Simulation summary

At the SCAN level, MgHfIrAl in F-43m shows a mean electron effective mass of 1.15 electron masses.